Calculated properties

Ti2Se in P6_3/mmc by optB88-vdW → density of states within about 0.2 eV of the Fermi level 0.735 states/eV per atom
D019 Ti3Al, under +1.8% shear between [1-100] and [0001] by SCAN+rVV10 → energy relative to the unstrained cell 1.363 meV/atom, shear stress 1.371 GPa
Cu4P3S4 in P-1 by PBEsol+D3(BJ) (remark: doubtful: it includes the strain energy of another functional's geometry) → formation energy -0.22 eV per atom
TaMoCo5Rh in P4/mmm by DFT-PBEsol → volume 11.8 Å³ per atom
K2ZrF6 in P-62m by DFT-PBEsol (remark: doubtful) → hole mass (harmonic mean over directions) 7.758 m_e
NbS2 in R3m by rev-vdW-DF2 → formation energy -1.21 eV per atom [measured: NbS2 (phase not stated): formation enthalpy = -356 kJ/mol (298.15 K)]
TiP in Fm-3m by DFT-PBEsol → density of states within about 0.2 eV of the Fermi level 0.630 states/eV per atom, mean Fermi velocity 5.265 10⁵ m/s, shear modulus (Hill average) 85.99 GPa, Young's modulus (Hill average) 216.4 GPa, elastic constant C11 360.2 GPa, elastic constant C12 43.50 GPa
TaFe6In in P4/mmm by PET-OMat-S (machine-learned potential) → formation energy 0.09 eV per atom